Calculated properties

Task: estimate the DFT-HSE06 result for InSc₂Y₃N₆ (Pmm2) (remark: doubtful: it includes the strain energy of another functional's geometry).
Answer: energy of mixing from YScN2 and YInN2 in the Pmmm structure 8.319 meV/atom

Task: estimate the DFT-HSE06 result for In₂ScY₃N₆ (Pmmm) (remark: doubtful: it includes the strain energy of another functional's geometry).
Answer: energy of mixing from YScN2 and YInN2 in the Pmmm structure 15.70 meV/atom